Al2AsSb [Pmn21] by WC => direction-averaged hole mass mh (harmonic mean) 0.334 m_e